Relaxed structures from a DFT study of the Ga vacancy at the Ga core of the Lomer edge dislocation in GaP (F-43m)

They can include metastable forms and reference structures, such as a clean host or a free molecule. Learned potentials proposed many of the starting structures, and made any amorphous part.

The defect in the dipole's cell (Ga279P280, charge -3), relaxed in r2SCAN:
559
Lattice="19.1433 -19.3605 -1.9294 19.1434 19.3605 1.9258 0 0 15.4207" pbc="T T T"
Ga 11.501 -1.269 -0.065
Ga 19.167 -17.294 -0.002
P 21.186 -15.917 -0.003
P 17.382 -15.84 -0.002
Ga 19.665 -11.754 -0.003
Ga 23.492 -11.805 -0.003
Ga 15.911 -11.667 -0.002
Ga 12.148 -11.512 -0.002
P 25.487 -10.463 -0.003
P 21.601 -10.376 -0.003
P 10.208 -10.256 -0.002
P 14.077 -10.26 -0.002
P 17.821 -10.329 -0.005
Ga 8.318 -6.406 -0.005
Ga 12.126 -6.409 0.003
Ga 15.864 -6.298 -0.006
Ga 19.591 -6.21 -0.004
Ga 23.456 -6.197 -0.003
Ga 27.387 -6.147 -0.003
Ga 31.31 -6.15 -0.003
P 10.22 -5.144 -0.016
P 6.467 -5.029 0.009
P 13.952 -5.013 -0.011
P 17.655 -4.834 -0.007
P 21.47 -4.82 -0.004
P 25.366 -4.773 -0.002
P 33.333 -4.776 -0.004
P 29.349 -4.701 -0.003
Ga 9.078 -1.129 0.042
Ga 5.341 -0.778 0.006
Ga 15.089 -0.798 -0.016
Ga 1.468 -0.705 0.001
Ga 18.944 -0.708 -0.005
Ga 22.84 -0.663 -0.003
Ga 35.858 -0.663 -0.004
Ga 26.775 -0.585 -0.003
Ga 31.927 -0.586 -0.003
P 18.785 -18.642 1.925
Ga 17.601 -14.489 1.926
Ga 21.397 -14.548 1.925
P 23.406 -13.202 1.925
P 19.556 -13.119 1.925
P 15.839 -12.992 1.925
Ga 10.211 -8.967 1.927
Ga 14.071 -8.967 1.926
Ga 17.825 -8.99 1.924
Ga 21.605 -8.986 1.925
Ga 25.481 -9.031 1.924
P 8.279 -7.7 1.924
P 12.142 -7.706 1.927
P 15.949 -7.622 1.921
P 19.693 -7.584 1.924
P 23.536 -7.605 1.924
P 27.411 -7.584 1.924
Ga 10.224 -3.88 1.922
Ga 6.591 -3.703 1.929
Ga 13.845 -3.725 1.926
Ga 17.467 -3.48 1.924
Ga 21.292 -3.443 1.924
Ga 25.242 -3.368 1.926
Ga 33.456 -3.37 1.924
Ga 29.349 -3.254 1.924
P 8.467 -2.421 1.924
P 11.977 -2.43 1.93
P 4.925 -2.123 1.928
P 15.501 -2.132 1.922
P 19.288 -2.061 1.924
P 23.155 -2.031 1.926
P 35.547 -2.031 1.923
P 27.166 -1.927 1.924
P 31.534 -1.927 1.925
Ga 7.874 1.842 1.931
Ga 12.579 1.807 1.91
Ga 3.891 2.02 1.929
Ga 16.534 2.007 1.921
Ga 20.394 2.061 1.925
Ga 24.155 2.127 1.925
Ga 34.552 2.13 1.925
Ga 27.7 2.556 1.926
Ga 31.004 2.555 1.923
P 10.208 2.98 1.924
P 5.994 3.332 1.927
P 14.431 3.326 1.925
P 18.376 3.44 1.926
P 22.181 3.516 1.925
P 25.758 3.766 1.925
P 32.946 3.766 1.924
P 29.353 4.107 1.925
Ga 8.265 7.414 1.928
Ga 12.145 7.401 1.924
Ga 16.067 7.547 1.925
Ga 19.893 7.598 1.924
Ga 23.65 7.69 1.925
Ga 27.416 7.847 1.924
P 10.208 8.87 1.927
P 14.068 8.888 1.927
P 17.958 8.981 1.926
P 21.737 9.028 1.925
P 25.483 9.098 1.925
Ga 19.96 13.145 1.926
Ga 23.688 13.051 1.927
Ga 16.094 13.155 1.926
P 18.083 14.536 1.927
P 21.903 14.524 1.927
Ga 19.167 -17.294 3.852
P 21.186 -15.917 3.853
P 17.382 -15.84 3.854
Ga 19.667 -11.755 3.854
Ga 23.492 -11.805 3.853
Ga 15.911 -11.668 3.853
Ga 12.148 -11.512 3.854
P 25.487 -10.463 3.851
P 21.601 -10.376 3.854
P 10.207 -10.259 3.854
P 14.078 -10.261 3.854
P 17.823 -10.331 3.853
Ga 8.305 -6.412 3.854
Ga 12.125 -6.415 3.854
Ga 15.879 -6.313 3.854
Ga 19.598 -6.215 3.853
Ga 23.46 -6.199 3.853
Ga 27.388 -6.148 3.852
Ga 31.31 -6.15 3.852
P 10.213 -5.157 3.854
P 6.468 -5.019 3.854
P 13.964 -5.031 3.854
P 17.663 -4.839 3.853
P 21.475 -4.822 3.853
P 25.368 -4.773 3.853
P 33.333 -4.776 3.851
P 29.35 -4.7 3.852
Ga 9.015 -1.187 3.854
Ga 11.438 -1.197 3.854
Ga 5.335 -0.78 3.855
Ga 15.1 -0.801 3.854
Ga 1.467 -0.705 3.855
Ga 18.951 -0.711 3.853
Ga 22.844 -0.665 3.854
Ga 35.857 -0.663 3.851
Ga 26.777 -0.585 3.852
Ga 31.927 -0.586 3.852
P 7.436 0.516 3.854
P 13 0.512 3.854
P 3.524 0.671 3.855
P 16.899 0.665 3.853
P 20.777 0.715 3.854
P 24.651 0.806 3.853
P 34.055 0.81 3.852
P 28.234 1.283 3.854
P 30.47 1.282 3.851
Ga 10.207 4.44 3.854
Ga 6.154 4.718 3.855
Ga 14.267 4.704 3.854
Ga 18.164 4.805 3.854
Ga 21.961 4.867 3.853
Ga 25.659 5.086 3.853
Ga 33.045 5.086 3.852
Ga 29.353 5.351 3.852
P 8.248 5.967 3.854
P 12.168 5.959 3.854
P 16.154 6.154 3.854
P 20.005 6.237 3.853
P 23.721 6.368 3.854
P 27.42 6.565 3.852
P 31.283 6.566 3.852
Ga 10.206 10.316 3.854
Ga 14.072 10.319 3.855
Ga 17.953 10.37 3.853
Ga 21.734 10.368 3.854
Ga 25.497 10.394 3.852
P 16.02 11.748 3.854
P 23.614 11.737 3.855
P 12.146 11.774 3.854
P 19.867 11.775 3.854
Ga 18.262 15.915 3.854
Ga 22.094 15.887 3.854
P 20.272 17.301 3.854
P 18.786 -18.642 5.78
Ga 17.601 -14.489 5.781
Ga 21.397 -14.548 5.78
P 23.406 -13.203 5.781
P 19.556 -13.119 5.782
P 15.839 -12.992 5.782
Ga 10.211 -8.967 5.782
Ga 14.071 -8.966 5.782
Ga 17.825 -8.99 5.783
Ga 21.605 -8.985 5.782
Ga 25.481 -9.031 5.779
P 8.279 -7.7 5.785
P 12.142 -7.706 5.781
P 15.949 -7.622 5.786
P 19.692 -7.584 5.783
P 23.536 -7.605 5.781
P 27.411 -7.585 5.78
Ga 10.224 -3.88 5.787
Ga 6.591 -3.703 5.78
Ga 13.845 -3.725 5.782
Ga 17.467 -3.48 5.782
Ga 21.292 -3.443 5.781
Ga 25.242 -3.368 5.781
Ga 33.456 -3.37 5.779
Ga 29.349 -3.254 5.78
P 8.467 -2.421 5.785
P 11.977 -2.43 5.779
P 4.925 -2.123 5.782
P 15.501 -2.132 5.785
P 19.288 -2.061 5.782
P 23.155 -2.031 5.782
P 35.547 -2.031 5.779
P 27.166 -1.927 5.78
P 31.534 -1.927 5.78
Ga 7.874 1.842 5.777
Ga 12.579 1.807 5.798
Ga 3.891 2.021 5.782
Ga 16.534 2.007 5.785
Ga 20.394 2.061 5.783
Ga 24.155 2.127 5.781
Ga 34.552 2.13 5.78
Ga 27.7 2.556 5.782
Ga 31.004 2.555 5.778
P 10.208 2.98 5.784
P 5.994 3.332 5.782
P 14.431 3.326 5.782
P 18.376 3.44 5.782
P 22.181 3.515 5.781
P 25.758 3.767 5.781
P 32.946 3.766 5.779
P 29.353 4.107 5.78
Ga 8.265 7.414 5.781
Ga 12.145 7.401 5.784
Ga 16.067 7.547 5.783
Ga 19.893 7.598 5.782
Ga 23.651 7.692 5.781
Ga 27.414 7.846 5.78
P 10.208 8.87 5.782
P 14.068 8.888 5.782
P 17.958 8.981 5.781
P 21.737 9.028 5.782
P 25.485 9.101 5.781
Ga 19.962 13.147 5.781
Ga 23.692 13.058 5.78
Ga 16.094 13.155 5.782
P 18.083 14.536 5.782
P 21.903 14.526 5.781
Ga 19.168 -17.294 7.707
P 21.189 -15.918 7.708
P 17.383 -15.84 7.709
Ga 19.665 -11.754 7.71
Ga 23.491 -11.805 7.708
Ga 15.91 -11.667 7.709
Ga 12.147 -11.512 7.71
P 25.486 -10.462 7.707
P 21.6 -10.375 7.71
P 10.208 -10.256 7.711
P 14.077 -10.26 7.71
P 17.821 -10.329 7.712
Ga 8.318 -6.406 7.715
Ga 12.126 -6.408 7.705
Ga 15.864 -6.298 7.713
Ga 19.591 -6.209 7.71
Ga 23.457 -6.197 7.709
Ga 31.309 -6.15 7.708
Ga 27.386 -6.148 7.708
P 10.22 -5.143 7.725
P 6.467 -5.028 7.7
P 13.952 -5.013 7.719
P 17.655 -4.833 7.714
P 21.47 -4.82 7.71
P 25.365 -4.773 7.709
P 33.333 -4.776 7.706
P 29.349 -4.701 7.708
Ga 9.078 -1.129 7.666
Ga 5.341 -0.778 7.704
Ga 15.089 -0.798 7.723
Ga 1.468 -0.705 7.709
Ga 18.944 -0.708 7.712
Ga 22.841 -0.663 7.71
Ga 35.858 -0.663 7.706
Ga 26.775 -0.585 7.708
Ga 31.927 -0.586 7.708
P 7.442 0.519 7.706
P 13 0.506 7.723
P 3.528 0.67 7.71
P 16.895 0.665 7.711
P 20.773 0.714 7.71
P 24.649 0.806 7.708
P 34.056 0.81 7.707
P 28.234 1.283 7.709
P 30.469 1.282 7.706
Ga 10.198 4.444 7.716
Ga 6.155 4.717 7.71
Ga 14.264 4.697 7.718
Ga 18.159 4.801 7.713
Ga 21.959 4.866 7.709
Ga 25.658 5.085 7.709
Ga 33.045 5.086 7.707
Ga 29.352 5.351 7.708
P 8.245 5.973 7.707
P 12.165 5.956 7.71
P 16.151 6.152 7.71
P 20.002 6.234 7.71
P 23.72 6.368 7.709
P 27.42 6.565 7.708
P 31.283 6.566 7.708
Ga 10.206 10.316 7.71
Ga 14.071 10.319 7.711
Ga 17.952 10.369 7.709
Ga 21.734 10.368 7.708
Ga 25.497 10.395 7.709
P 16.019 11.748 7.709
P 23.615 11.738 7.706
P 12.146 11.774 7.709
P 19.867 11.775 7.708
Ga 18.262 15.915 7.709
Ga 22.094 15.887 7.708
P 20.272 17.301 7.709
Ga 11.501 -1.269 7.773
P 8.492 -2.476 9.55
P 18.788 -18.642 9.635
Ga 17.601 -14.488 9.637
Ga 21.397 -14.548 9.636
P 23.405 -13.203 9.635
P 19.556 -13.12 9.637
P 15.838 -12.992 9.637
Ga 10.215 -8.963 9.638
Ga 14.069 -8.962 9.636
Ga 17.819 -8.983 9.638
Ga 21.602 -8.983 9.637
Ga 25.48 -9.031 9.635
P 8.277 -7.704 9.637
P 12.144 -7.699 9.637
P 15.942 -7.613 9.643
P 19.689 -7.582 9.638
P 23.534 -7.605 9.636
P 27.41 -7.584 9.635
Ga 6.574 -3.733 9.63
Ga 13.74 -3.654 9.621
Ga 17.433 -3.464 9.639
Ga 21.279 -3.438 9.637
Ga 25.236 -3.366 9.637
Ga 33.456 -3.37 9.634
Ga 29.348 -3.254 9.635
P 4.93 -2.127 9.631
P 19.269 -2.06 9.639
P 23.146 -2.031 9.637
P 35.548 -2.031 9.634
P 27.162 -1.927 9.636
P 31.534 -1.927 9.635
Ga 7.913 1.869 9.603
Ga 3.898 2.024 9.631
Ga 16.52 2.003 9.649
Ga 20.388 2.061 9.639
Ga 24.152 2.127 9.636
Ga 34.552 2.13 9.635
Ga 27.699 2.556 9.637
Ga 31.003 2.554 9.634
P 10.2 2.987 9.634
P 6.003 3.327 9.639
P 14.424 3.315 9.639
P 18.369 3.432 9.64
P 22.177 3.513 9.637
P 25.756 3.765 9.636
P 32.946 3.766 9.635
P 29.352 4.106 9.635
Ga 8.263 7.416 9.636
Ga 12.143 7.397 9.64
Ga 16.065 7.545 9.638
Ga 19.892 7.599 9.636
Ga 23.649 7.69 9.636
Ga 27.416 7.847 9.636
P 10.207 8.87 9.637
P 14.066 8.887 9.638
P 17.957 8.98 9.636
P 21.737 9.028 9.636
P 25.483 9.099 9.635
Ga 19.96 13.145 9.636
Ga 23.688 13.052 9.635
Ga 16.094 13.155 9.637
P 18.083 14.536 9.636
P 21.902 14.523 9.634
Ga 10.338 -3.849 9.663
P 15.466 -2.126 9.651
Ga 12.617 1.729 9.739
P 11.947 -2.281 9.813
Ga 19.168 -17.294 11.564
P 21.189 -15.918 11.563
P 17.383 -15.841 11.564
Ga 19.664 -11.754 11.564
Ga 23.491 -11.805 11.563
Ga 15.909 -11.666 11.564
Ga 12.148 -11.511 11.564
P 25.485 -10.462 11.563
P 21.6 -10.375 11.564
P 10.209 -10.256 11.564
P 14.076 -10.258 11.564
P 17.82 -10.329 11.564
Ga 8.313 -6.414 11.565
Ga 12.14 -6.399 11.564
Ga 15.843 -6.277 11.564
Ga 19.584 -6.205 11.563
Ga 23.454 -6.196 11.563
Ga 31.309 -6.15 11.562
Ga 27.385 -6.147 11.563
P 10.215 -5.16 11.565
P 6.468 -5.027 11.565
P 13.941 -4.977 11.564
P 17.648 -4.83 11.564
P 21.467 -4.819 11.563
P 25.364 -4.773 11.564
P 33.333 -4.776 11.561
P 29.348 -4.701 11.563
Ga 8.552 -1.437 11.565
Ga 5.301 -0.794 11.565
Ga 14.909 -0.769 11.564
Ga 1.465 -0.709 11.566
Ga 18.897 -0.703 11.563
Ga 22.826 -0.663 11.564
Ga 35.858 -0.664 11.561
Ga 26.77 -0.584 11.563
Ga 31.927 -0.586 11.563
P 12.679 0.274 11.564
P 7.462 0.565 11.565
P 16.81 0.632 11.563
P 3.525 0.681 11.566
P 20.746 0.708 11.564
P 24.639 0.804 11.563
P 34.056 0.81 11.563
P 28.232 1.283 11.564
P 30.468 1.281 11.561
Ga 10.183 4.44 11.565
Ga 6.155 4.719 11.565
Ga 14.267 4.692 11.564
Ga 18.16 4.802 11.564
Ga 21.959 4.866 11.563
Ga 25.658 5.086 11.563
Ga 33.045 5.086 11.562
Ga 29.352 5.351 11.563
P 12.162 5.949 11.564
P 8.241 5.977 11.565
P 16.15 6.152 11.565
P 20.003 6.235 11.563
P 23.72 6.368 11.564
P 27.42 6.565 11.563
P 31.283 6.566 11.563
Ga 10.205 10.315 11.565
Ga 14.071 10.318 11.565
Ga 17.951 10.368 11.564
Ga 21.733 10.367 11.564
Ga 25.496 10.392 11.563
P 16.019 11.748 11.564
P 23.614 11.737 11.563
P 12.145 11.774 11.565
P 19.866 11.774 11.564
Ga 18.262 15.914 11.564
Ga 22.093 15.881 11.562
P 20.275 17.301 11.563
P 11.947 -2.281 13.316
Ga 12.617 1.729 13.389
P 18.787 -18.643 13.491
Ga 17.601 -14.488 13.491
Ga 21.397 -14.548 13.49
P 23.406 -13.203 13.489
P 19.556 -13.12 13.491
P 15.838 -12.992 13.491
Ga 10.216 -8.963 13.491
Ga 14.069 -8.962 13.492
Ga 17.819 -8.983 13.489
Ga 21.602 -8.983 13.491
Ga 25.48 -9.031 13.49
P 8.277 -7.704 13.493
P 12.144 -7.699 13.492
P 15.942 -7.613 13.485
P 19.689 -7.582 13.489
P 23.534 -7.605 13.491
P 27.41 -7.585 13.49
Ga 10.338 -3.849 13.467
Ga 6.574 -3.733 13.5
Ga 13.74 -3.654 13.507
Ga 17.433 -3.464 13.488
Ga 21.279 -3.438 13.489
Ga 25.236 -3.366 13.491
Ga 33.456 -3.37 13.489
Ga 29.348 -3.254 13.49
P 4.93 -2.127 13.499
P 15.466 -2.126 13.476
P 19.269 -2.06 13.487
P 23.146 -2.031 13.491
P 35.548 -2.031 13.489
P 27.162 -1.927 13.49
P 31.534 -1.927 13.49
Ga 7.913 1.869 13.527
Ga 3.898 2.024 13.5
Ga 16.52 2.003 13.478
Ga 20.387 2.061 13.489
Ga 24.152 2.127 13.49
Ga 34.552 2.13 13.49
Ga 27.699 2.556 13.492
Ga 31.003 2.554 13.488
P 10.2 2.987 13.495
P 6.003 3.327 13.491
P 14.424 3.315 13.489
P 18.369 3.432 13.489
P 22.177 3.513 13.49
P 25.756 3.765 13.491
P 32.946 3.765 13.489
P 29.352 4.106 13.49
Ga 8.263 7.416 13.494
Ga 12.143 7.397 13.489
Ga 16.065 7.545 13.491
Ga 19.892 7.598 13.491
Ga 23.65 7.691 13.491
Ga 27.416 7.848 13.49
P 10.207 8.87 13.492
P 14.066 8.887 13.492
P 17.957 8.98 13.491
P 21.737 9.028 13.491
P 25.484 9.099 13.491
Ga 19.96 13.144 13.491
Ga 23.687 13.052 13.491
Ga 16.093 13.155 13.492
P 18.083 14.536 13.492
P 21.902 14.524 13.491
P 8.492 -2.476 13.579
P 7.442 0.519 15.424
P 13 0.506 15.406
P 3.528 0.67 15.421
P 16.895 0.665 15.416
P 20.774 0.715 15.418
P 24.649 0.806 15.418
P 34.056 0.81 15.418
P 28.234 1.283 15.419
P 30.469 1.282 15.416
Ga 10.198 4.443 15.414
Ga 6.155 4.717 15.42
Ga 14.264 4.697 15.41
Ga 18.159 4.801 15.415
Ga 21.959 4.865 15.417
Ga 25.658 5.085 15.418
Ga 33.045 5.086 15.417
Ga 29.352 5.351 15.418
P 8.245 5.973 15.422
P 12.165 5.956 15.418
P 16.151 6.152 15.419
P 20.002 6.234 15.417
P 23.72 6.367 15.418
P 27.42 6.565 15.418
P 31.283 6.566 15.417
Ga 10.205 10.316 15.419
Ga 14.071 10.318 15.419
Ga 17.951 10.369 15.418
Ga 21.733 10.368 15.419
Ga 25.496 10.392 15.419
P 16.019 11.748 15.419
P 23.614 11.737 15.419
P 12.145 11.774 15.42
P 19.866 11.775 15.419
Ga 18.262 15.914 15.42
Ga 22.093 15.881 15.42
P 20.275 17.301 15.42
